r2SCAN meta-GGA gives Lu6Se5 [#12] (same cell size and shape as Sc6Se5) a bulk modulus of 116 GPa.